| compound | space group | case | functional | remark | result | measured |
|---|---|---|---|---|---|---|
| LaPd₆In intermetallic | #123 | indium-site mercury (Hg_In), site fraction 1/4 | r2SCAN+D3(BJ)-ATM | - | substitution energy 1.4 eV | - |
| cesium arsenide Cs₂As₃ | #69 | neutral fluorine interstitial (Fᵢ), 30-atom simulation cell, Cs-rich chemical potentials | DFT (PBEsol) | - | formation energy -3.2 eV | - |
| Y₂InSn₂ intermetallic | #127 | - | HISS | doubtful | density of states within about 0.2 eV of the Fermi level 0.504 states/eV per atom | - |
| Pb₄O₂SBr₂ | #12 | sheet, N = 2 layers | r2SCAN+rVV10 | - | mean distance to the nearest neighbour 2.521 Å; height between the outermost atoms 13.29 Å; mean spacing of the layers 7.191 Å | - |
| 4H-niobium diselenide | #187 | niobium-site tungsten (W_Nb) (site 3 of 3), site fraction 1/12 | HISS | - | density of states within about 0.4 eV of the Fermi level 0.578 states/eV per atom | - |
| Cu2Sb-type MnAlGe | P4/nmm | - | DFT (LDA) | - | density of states within about 0.4 eV of the Fermi level 0.625 states/eV per atom; spin polarisation near the Fermi level -32.58 %; largest spin moment on one atom 1.950 μB | ordered moment = 1.7 μB (Cu2Sb type, for Mn, M(I) site) |
| Ru₂Ir₂CuAl₃ intermetallic | #166 | - | PET-OMAD-S (machine-learned potential) | - | formation energy -0.5 eV per atom | - |
| Pd₂AuIn₂ intermetallic | - | (100) film, ~11 Å thick, indexed on the ordered crystal's axes | DFT (r2SCAN) | - | density of states within about 0.2 eV of the Fermi level 0.343 states/eV per atom | - |
| (100)-oriented SrSbO₂Cl surface | #63 | 8.5-Å-thick slab | DFT (PBEsol) | - | surface energy 0.8 J/m² | - |
| tantalum niobium oxide TaNbO₅ | #11 | - | SCAN | doubtful: it includes the strain energy of another functional's geometry | formation energy -2.9 eV per atom | - |
| β-niobium subcarbide | #162 | niobium-site tungsten (W_Nb), site fraction 1/18 | DFT (LDA) | doubtful: it includes the strain energy of another functional's geometry | substitution energy 0.4 eV | - |
| niobium gallium carbide Nb₄GaC₃ | #194 | - | rev-vdW-DF2 | - | density of states within about 0.4 eV of the Fermi level 0.304 states/eV per atom | - |
| SiSn | Imm2 | neutral Si vacancy (site 1 of 5), 30-atom cell, Sn-rich | revTPSS | doubtful: it includes the strain energy of another functional's geometry | formation energy 1.8 eV | - |
| FePt₂Ni₈ intermetallic | - | (100) film, thickness: approx. 12 Å, indexing: ordered cell, substitution: Pd for outermost Pt | DFT (PBEsol) | - | density of states within about 0.2 eV of the Fermi level 1.153 states/eV per atom; spin polarisation near the Fermi level -69.17 %; largest spin moment on one atom 2.815 μB | - |
| InCa₃NSb₂ | #71 | neutral indium vacancy (V_In), 35 atoms per supercell | DFT (PBEsol) | - | density of states within about 0.4 eV of the Fermi level 0.502 states/eV per atom | - |
| SrCaGeO4 | Cmcm | - | rigid-ion Morse (force field) | - | volume 12 Å³ per atom | - |